With HSE06 + spin-orbit coupling, we obtain for p-type transport in GaSi3C3N (Pm, no. 6) a highest power factor over relaxation time (300 K) of 6.9 ×10¹⁰ W/(m K² s), a highest power factor over relaxation time (600 K) of 27 ×10¹⁰ W/(m K² s) and a highest power factor over relaxation time (900 K) of 53 ×10¹⁰ W/(m K² s). With HSE06 + spin-orbit coupling, we obtain for holes in BaCa2Si3O9 (P-1) a highest power factor over relaxation time (300 K) of 13 ×10¹⁰ W/(m K² s), a highest power factor over relaxation time (600 K) of 10 ×10¹⁰ W/(m K² s) and a highest power factor over relaxation time (900 K) of 7.7 ×10¹⁰ W/(m K² s).